First-principles data

HSE06 hybrid DFT gives polar orthorhombic (Pca21) HfO2 with Sc on 9.38% of the cation sites and V on 9.38% of the cation sites (stress-free, one quasi-random Hf26Sc3V3O64 cell, single domain, axis 1 the long one and 3 along the polarization as counted from fluorite) (remark: not checked against measurements) a stress-form piezoelectric constant (e31) of -1.40 C m⁻², a stress-form piezoelectric constant (e32) of -0.84 C m⁻², a stress-form piezoelectric constant (e15) of -0.51 C m⁻² and a stress-form piezoelectric constant (e24) of 0.26 C m⁻². RPBE on rescaled r²SCAN geometries predicts that a free-standing 0.61 nm diameter [111] nanowire of HfN (Fm-3m) (20 atoms per repeat, as Hf10N10) (remark: partly reconstructed from the ideal cut; another spin state competes) has a N(E_F) (with broadening, E_F within the gap) of 0.0301 states/(eV atom). PBE0-D3(BJ)/SMD//B3LYP-D4 predicts that Si-Si bond cleavage in Si(SiH3)3-SiH3 (a cluster model of silicon) by NH2O⁻ in aqueous solution (3 further explicit waters, etchant at 1 mol/L, associative path) (remark: this method missed its lab check) has a free energy of the product complex with respect to the isolated reactants at 25 °C of -7.8 kJ mol⁻¹. ωB97M-V/SMD//B3LYP-D4 predicts that the cleavage by aqueous HF of the Si–N bond of Si(OH)2-NH in cyclic Si(OH)2NH(SiH2NH), a cluster model for silicon nitride (3 further explicit waters, etchant at 1 mol/L, direct path with no adduct) (remark: this method missed its lab check; the change with temperature is unreliable; ωB97M-V's Si-N barriers are far below those from measured etch rates) has a ΔG‡(80 °C, largest rise from reactants or any earlier minimum) of 30.7 kJ mol⁻¹ and a lg(k/s⁻¹) per bond from Eyring theory at 80 °C and c(etchant) = 1 mol/L of 8.3. DFT (PBEsol) predicts that Ca on Al's site next to a vacancy of Al in theta-Al2O3 (C2/m) (in the lowest form on its migration path) (remark: depends on the cell's size; a rival form or path lies close; not checked against measurements) has a lowest eigenvalue of the elastic dipole tensor in charge state -4, with the Fermi level at the VBM (positive for lattice expansion) of -3.2 eV, an intermediate principal double-force moment of the defect (elastic dipole, positive = expansive), charge -4, Fermi level at the top of the valence band of 16.2 eV and a P_max(q = -4, E_F = E_VBM), largest eigenvalue of the elastic dipole tensor (positive = expansion) of 32.4 eV. r²SCAN+rVV10//rev-vdW-DF2 gives the reaction MoO2(acac)2* → MoO2(CH3C(O)CHC(CH2)O)(acac)* + H* on Mo(321) precovered with 7.8 H per nm² (1.67 nm² cell, acac: acetylacetonate) (remark: the same calculation in rev-vdW-DF2 missed its lab check on clean surfaces' barriers; the barrier may be far too high, as the path may not begin at the reactant's lowest pose; the clean surface was searched harder than the layer; further bonds break past the saddle) a ΔE_TS relative to the clean surface (gas-phase reference for both) of 1.27 eV. r²SCAN+rVV10 predicts that a P atom (bonded to 3 Si and Co of the surface) of reacted PCl3 (split into P (on Co and Si), 2 × Cl (on Si) and Cl (on Co and Si)) on bare CoSi2(111), ending in a Si-Co-Si trilayer (coverage 0.91 per nm²) (remark: other products may be lower) has a distance from P to the nearest surface Si atom of 2.37 Å, a maximum P–Si bond distance to the substrate of 2.49 Å, a bond length between adsorbate P and surface Co of 2.38 Å and a z − z(top heavy atom of the adsorbate-free surface) of -0.2 Å. r2SCAN meta-GGA gives an O atom (bonded to 3 In and 1 Zn; 3.42 Å from the defect) at an O vacancy (charge 0; the missing O was bonded to 1 In and 2 Zn; nearest metals Zn at 1.6 Å, In at 1.6 Å, Zn at 1.9 Å, Ga at 3.4 Å and Ga at 3.6 Å) in amorphous oxide with a metal composition of In:Ga:Zn = 1:2:1 (remark: not checked against measurements; a learned potential made the glass; with the core hole its sign may differ) an initial-state oxygen 1s core-electron binding energy minus its mean value in the film without defects of -0.02 eV and a change in the atom's initial-state O 1s binding energy on introducing the defect of -0.31 eV.